Simulation summary

[r2SCAN ΔSCF on r2SCAN+rVV10 geometries] clean m-HfO2(-111), C atom (in C5HF6O2; bonded to H and 2 C) of reacted hexafluoroacetylacetone (enol) (split into C5HF6O2 (on Hf) and H (on O)), at a coverage of 0.76/nm² (remark: not checked against measurements; other products may be lower): ΔBE(C 1s) vs. C bonded to H and 2 C in Hhfac(g) = -1.45 eV, initial-state part of the C 1s shift (relative to C bonded to H and 2 C in gaseous Hhfac) = -0.13 eV, final-state (screening) part of the C 1s shift (relative to C bonded to H and 2 C in gaseous Hhfac) = -1.32 eV
[PBEsol ΔSCF on r2SCAN+rVV10 geometries] bare Ir(111), C atom (in CH3Ga; bonded to 3 H and Ga) of reacted GaMe3 (split into CH3Ga (on Ir) and 2 × CH3 (on Ir)), coverage 0.98 per nm² (remark: not checked against measurements; other products may be lower): C 1s CLS (ref.: C bonded to 3 H and Ga in GaMe3 gas, WF of adsorbate-free surface added) = -0.40 eV
[HSE06 ΔSCF on r2SCAN+rVV10 geometries] OH-terminated α-cristobalite SiO2(101) bearing 4.9 single Si–OH groups per square nanometer, C atom (in C3H9Al; bonded to 3 H and Al; C-Al 1.96 Å; one of 2 alike) of the adsorbed product of the step O-SiMe3* + Al2Me6 → O-Al2Me5* + SiMe4 (earlier: SiMe3(NMe2) binds at O-H and loses NMe2 as HNMe2), at a coverage of 0.61/nm² (remark: not checked against measurements; the product may have lower forms): core-level C 1s binding-energy shift (relative to C bonded to 3 H and Al in gaseous Al2Me6) = -0.21 eV
[r2SCAN ΔSCF on r2SCAN+rVV10 geometries] amorphous InGaZnO4 with 6.9 OH per nm², C atom (in C8H25N4Sn; bonded to 3 H and N; one of 8 alike) of reacted Sn(NMe2)4 (turned into C8H25N4Sn (with H from the slab, on Ga and O)), coverage 0.86 per nm² (remark: not checked against measurements; one small patch, and a learned potential made the glass; the surface is metastable, as it has a lower form; other products may be lower): C 1s BE shift vs. C bonded to 3 H and N in Sn(NMe2)4(g) = -0.20 eV, C 1s BE shift (initial-state only, vs. C bound to 3 H and N in TDMASn gas) = 0.82 eV, final-state (screening) part of the C 1s shift (relative to C bonded to 3 H and N in gaseous Sn(NMe2)4) = -1.02 eV
[r2SCAN ΔSCF on r2SCAN+rVV10 geometries] β-Si3N4(0001) slab terminated by 6.0 NH2 and 6.0 NH per square nanometer of surface, C atom (in C6H16HfN2; bonded to 3 H and C; one of 2 alike) of the adsorbed product of the step N-H* + N-Hf(NEtMe)3* → (N)2Hf(NEtMe)2* + HNEtMe (earlier: Hf(NEtMe)4 binds at N-H and loses NEtMe as HNEtMe), at a coverage of 0.67/nm² (remark: not checked against measurements; the product may have lower forms): C 1s binding energy shift relative to C bonded to 3 H and one C in gas-phase Hf(NEtMe)4 = -1.21 eV, initial-state part of the C 1s shift (relative to C bonded to 3 H and C in gaseous Hf(NEtMe)4) = -0.40 eV, final-state (screening) part of the C 1s shift (relative to C bonded to 3 H and C in gaseous Hf(NEtMe)4) = -0.81 eV
[HSE06 ΔSCF on r2SCAN geometries] silicon-I, defect pair of substitutional bismuth and substitutional carbon, charge +1, atom: C with 3 Si at 1.99 Å and 1 Bi at 2.40 Å, part of the defect (remark: such values missed their lab check; one k-point can split like atoms by about 0.3 eV): C 1s core-level binding energy shift relative to substitutional C on the Si site in charge state 0 = 0.30 eV
[PBEsol ΔSCF on r2SCAN+rVV10 geometries] clean Cu(111) surface, C atom (bonded to H, 2 C and Mg; one of 4 alike) of intact adsorbed MgCp2, at a coverage of 1.14/nm² (remark: not checked against measurements; partly dissociated, with a bond stretched by over 18%; at best metastable, as a reacted form is lower): core-level C 1s binding-energy shift (relative to C bonded to H, 2 C and Mg in gaseous MgCp2, after adding the adsorbate-free surface's work function) = -1.05 eV
[r2SCAN ΔSCF on r2SCAN+rVV10 geometries] clean AlN(10-10) surface, C atom (in C3H7O; bonded to H, O and 2 C) of reacted iPrOH (split into C3H7O (on Al) and H (on N)), at a coverage of 1.08/nm² (remark: not checked against measurements; other products may be lower): core-level C 1s binding-energy shift (relative to C bonded to H, O and 2 C in gaseous iPrOH) = -1.35 eV, initial-state part of the C 1s shift (relative to C bonded to H, O and 2 C in gaseous iPrOH) = 0.05 eV, final-state (screening) part of the C 1s shift (relative to C bonded to H, O and 2 C in gaseous iPrOH) = -1.40 eV
[r2SCAN ΔSCF on r2SCAN+rVV10 geometries] Ru(0001) with one hcp-bound O atom per four top-layer Ru atoms (2×2 periodicity), C atom (bonded to 3 H and Si; C-Si 1.89 Å) of intact adsorbed SiMe3(NEt2), at a coverage of 0.99/nm² (remark: not checked against measurements): core-level C 1s binding-energy shift (relative to C bonded to 3 H and Si in gaseous SiMe3(NEt2), after adding the adsorbate-free surface's work function) = -0.85 eV, initial-state part of the C 1s shift (relative to C bonded to 3 H and Si in gaseous SiMe3(NEt2), after adding the adsorbate-free surface's work function) = 1.61 eV, final-state (screening) part of the C 1s shift (relative to C bonded to 3 H and Si in gaseous SiMe3(NEt2), after adding the adsorbate-free surface's work function) = -2.46 eV
[PBEsol ΔSCF on r2SCAN+rVV10 geometries] Mo(110) surface with a 1/2 ML (2×1) oxygen overlayer in threefold sites, C atom (bonded to H and 2 C; C-C 1.37 to 1.44 Å; one of 2 alike) of intact adsorbed MgCp2, at a coverage of 0.89/nm² (remark: not checked against measurements; partly dissociated, with a bond stretched by over 18%): core-level C 1s binding-energy shift (relative to C bonded to H, 2 C and Mg in gaseous MgCp2, after adding the adsorbate-free surface's work function) = -0.87 eV
[r2SCAN ΔSCF on r2SCAN+rVV10 geometries] amorphous Al2O3 with 7.2 OH per nm², C atom (bonded to 3 H and Si; one of 3 alike) of intact adsorbed SiMe3F, coverage 0.90 per nm² (remark: not checked against measurements; one small patch, and a learned potential made the glass; the surface is metastable, as it has a lower form): core-level C 1s binding-energy shift (relative to C bonded to 3 H and Si in gaseous SiMe3F) = -0.18 eV, initial-state part of the C 1s shift (relative to C bonded to 3 H and Si in gaseous SiMe3F) = 0.71 eV, final-state (screening) part of the C 1s shift (relative to C bonded to 3 H and Si in gaseous SiMe3F) = -0.89 eV
[PBEsol ΔSCF on r2SCAN+rVV10 geometries] clean RuAl(110) surface, C atom (bonded to H, 2 C and Co; one of 5 alike) of intact adsorbed CoCp(CO)2, at a coverage of 1.00/nm² (remark: not checked against measurements): core-level C 1s binding-energy shift (relative to C bonded to H, 2 C and Co in gaseous CoCp(CO)2, after adding the adsorbate-free surface's work function) = -1.55 eV
[r2SCAN ΔSCF on r2SCAN+rVV10 geometries] clean Rh(111) surface, C atom (in C2H6Al; bonded to 3 H and Al, and to Rh of the surface) of reacted AlHMe2 (split into C2H6Al (on Rh) and H (on Rh)), at a coverage of 1.01/nm² (remark: not checked against measurements; other products may be lower): core-level C 1s binding-energy shift (relative to C bonded to 3 H and Al in gaseous AlHMe2, after adding the adsorbate-free surface's work function) = -1.07 eV, initial-state part of the C 1s shift (relative to C bonded to 3 H and Al in gaseous AlHMe2, after adding the adsorbate-free surface's work function) = 2.05 eV, final-state (screening) part of the C 1s shift (relative to C bonded to 3 H and Al in gaseous AlHMe2, after adding the adsorbate-free surface's work function) = -3.12 eV
[r2SCAN ΔSCF] diamond-cubic germanium in Fd-3m, defect pair of substitutional carbon and the fluorine interstitial, at the measured lattice, charge +1, atom: C with 4 Ge at 2.03 to 2.11 Å, part of the defect (remark: such values missed their lab check; one k-point can split like atoms by about 0.3 eV): C 1s core-level binding energy shift relative to substitutional C on the Ge site in charge state 0 = 0.15 eV, C 1s initial-state CLS vs. C_Ge (q = 0) = 0.10 eV, final-state screening term in ΔE_B(C 1s) relative to C_Ge(q = 0) = 0.05 eV
[HSE06 ΔSCF on r2SCAN+rVV10 geometries] 4H-SiC(0001) with a monolayer of OH (one on each top Si site), C atom (in C8H26N4Zr; bonded to 3 H and N; one of 8 alike) of reacted Zr(NMe2)4 (turned into C8H26N4Zr (with H2 from the slab, on O)), at a coverage of 1.02/nm² (remark: not checked against measurements; an idealized termination; other products may be lower): core-level shift (CLS) of C 1s relative to C with 3 H and one N as bonded neighbours in the isolated Zr(NMe2)4 molecule = -0.58 eV
[r2SCAN ΔSCF on r2SCAN+rVV10 geometries] OH-terminated m-ZrO2(-111) (4.5 bridging OH nm⁻²), C atom (bonded to 2 H, C and S) of intact adsorbed EtSH, at a coverage of 0.75/nm² (remark: not checked against measurements; at best metastable, as a reacted form is lower): core-level C 1s binding-energy shift (relative to C bonded to 2 H, C and S in gaseous EtSH) = -1.13 eV, initial-state part of the C 1s shift (relative to C bonded to 2 H, C and S in gaseous EtSH) = 0.19 eV, final-state (screening) part of the C 1s shift (relative to C bonded to 2 H, C and S in gaseous EtSH) = -1.32 eV